Calculated properties

Q: What does r²SCAN+SOC give for trigonal Pt4Cu3Al3(11-20) in P3m1, No. 156 (4.2 Å thick film)?
A: The work function is 4.85 eV.

Task: estimate the PET-OMat-S (machine-learned potential) result for rhombohedral BaCuZn2(11-20) in R3m, No. 160 (8.6 Å thick film).
Answer: surface energy 0.60 J/m2

Q: What does rev-vdW-DF2 give for orthorhombic Hf3Zr2Mn(100) in Cmmm, No. 65 (9.7 Å thick film)?
A: The work function is 4.07 eV.

Q: What does r2SCAN give for the (10-11) surface of Mg4Au2Sn in R-3m (11.9 Å film)?
A: The density of states within about 0.2 eV of the Fermi level is 0.325 states/eV per atom.

Q: What does PBEsol give for a neutral palladium monovacancy in tetragonal CaPdIn5 in P4/mmm, No. 123 (28-atom simulation cell)?
A: The density of states within about 0.4 eV of the Fermi level is 0.381 states/eV per atom.

Q: What does r²SCAN+D3(BJ) give for an ultrathin sheet of monoclinic Zr3Ti2S10 in C2/m, No. 12 (1 layer thick)?
A: The mean electron effective mass is 0.75 m_e.

Q: What does PBEsol give for a neutral Pt interstitial in CaPt2B2C in I4/mmm (30-atom cell)?
A: The density of states within about 0.4 eV of the Fermi level is 0.192 states/eV per atom.

Q: What does PBEsol give for Pd5Ni7 in Cmmm?
A: The volume is 12.3 Å³/atom.